Calculated properties

Task: estimate the optB88-vdW result for CN (space group Pnnm) (-1% uniaxial strain along [010]).
Answer: calculated smallest direct gap 4.675 eV

Q: What does PET-OMAD-S (machine-learned potential) give for GeRb2Te4Zn (space group I-42m)?
A: The energy of formation is -0.6 eV per atom.

Q: What does r2SCAN give for Co2AlGa2 (space group P-3m1)?
A: The density is 7.093 g/cm³, the mean distance to the nearest neighbour is 2.403 Å, the lattice constant a is 3.991 Å, the lattice constant c is 4.824 Å and the mean distance from the Ga site to its 11 nearest neighbours is 2.646 Å.

Q: What does HSE06 give for Ba3LaC4 (space group I4/mmm) (on the lattice of Ba3LaO4)?
A: The calculated band gap is 0.0 eV.

Task: estimate the PBEsol result for Al3PtTaTi (space group Amm2).
Answer: longitudinal speed of sound in a polycrystal 5.353 km/s, transverse speed of sound in a polycrystal 2.862 km/s and elastic Debye temperature 382.5 K

Task: estimate the BEEF-vdW result for LaMg2P3Zn (space group P63/mmc).
Answer: energy of formation -0.9 eV per atom

Task: estimate the HSEsol+SOC result for BiLa3Ru (space group R3m).
Answer: calculated band gap 0.0 eV

Q: What does MVS give for Cd2Hg2SeTe3 (space group Fmm2)?
A: The hole mass (harmonic mean over directions) is 0.258 m_e.